DFT (r2SCAN) predicts that TiGeSi in Cmcm, No. 63 has an energy of formation of -0.47 eV per atom.
DFT (r2SCAN) predicts that TiV9W2Si4 in P-4m2, No. 115 has an energy of formation of -0.45 eV per atom.
r2SCAN+rVV10 gives emplectite (BiCuS2) an energy of formation of -0.37 eV per atom. In the lab, it shows a formation enthalpy of -138.2 kJ/mol (298 K, EMF).
DFT (r2SCAN) gives PrNiO3 in Pnma, No. 62 an energy of formation of -2.43 eV per atom.
r2SCAN+rVV10 predicts that Ca2HfSnN4 in R-3m, No. 166 has an energy of formation of -1.29 eV per atom.
hybrid DFT (HSE06) gives Ga3SbP2 in Imm2, No. 44 an energy of formation of -0.38 eV per atom.
DFT (r2SCAN) predicts that SmYbHf2Si8C3N11 in P1, No. 1 has an energy of formation of -1.27 eV per atom.
DFT (r2SCAN) predicts that HfSnS3 in R-3, No. 148 has an energy of formation of -1.20 eV per atom.
r2SCAN+rVV10 gives AlTiN2 in R-3m, No. 166 an energy of formation of -1.64 eV per atom.
r2SCAN+rVV10 predicts that K3AgAu3 in Cmcm, No. 63 has an energy of formation of -0.23 eV per atom.
DFT (r2SCAN) gives Ba2HfZrO6 in Fm-3m, No. 225 an energy of formation of -3.64 eV per atom.
r2SCAN+rVV10 gives yttrium sulfide in Pnma, No. 62 an energy of formation of -2.43 eV per atom. As measured, Y2S3 (P21/m) has a formation enthalpy of -1180 kJ/mol (298 K).
r2SCAN+rVV10 gives TiNbMoSb2Te5 in Cm an energy of formation of -0.42 eV per atom.
r2SCAN+U gives Mg7NiO8 in P4/mmm an energy of formation of -2.82 eV per atom.
DFT (r2SCAN) predicts that CuAlCr2Rh2S8 in Imm2 has an energy of formation of -0.90 eV per atom.
r2SCAN+rVV10 predicts that CsLiBe2I3BrCl2 in C2, No. 5 has an energy of formation of -1.34 eV per atom.
DFT (r2SCAN) predicts that Cr2Os7C in P-6m2 has an energy of formation of 0.05 eV per atom.
r2SCAN+D4 predicts that Sb4Te3 in R-3m, No. 166 has an energy of formation of -0.09 eV per atom.
DFT (r2SCAN) gives RuOsSi4 in Cmce, No. 64 an energy of formation of -0.52 eV per atom.
rev-vdW-DF2 predicts that CuTe5 in P-3m1 has an energy of formation of 0.03 eV per atom.
DFT (r2SCAN) predicts that ThTl3 in Pm-3m, No. 221 has an energy of formation of -0.24 eV per atom.
DFT (r2SCAN) gives BaNi2Ge2 in I4/mmm an energy of formation of -0.49 eV per atom.
DFT (r2SCAN) gives LiCaH3 in Pnma, No. 62 an energy of formation of -0.57 eV per atom.
DFT (r2SCAN) gives DyMg3Ni8 in R3m, No. 160 an energy of formation of -0.25 eV per atom.